DFT results

Task: estimate the DFT-r2SCAN result for an O atom (bonded to 1 Ga and 2 Zn; 3.43 Å from the defect) at interstitial H (charge +1; as a hydroxyl; nearest metals Ga at 2.4 Å, Zn at 2.6 Å, Ga at 2.7 Å, Ga at 2.9 Å and Zn at 3.0 Å) in a-InGaZnO (In:Ga:Zn = 1:3:2) (remark: not checked against measurements; a learned potential made the glass; without the cell's charged background, about 0.2 eV higher per unit of positive charge; with the core hole its sign may differ).
Answer: ΔE<sub>B</sub>(O 1s, initial state) with respect to the pristine-film O average -0.32 eV and initial-state contribution to the O 1s binding energy shift, referenced to the same atom with no defect present -0.04 eV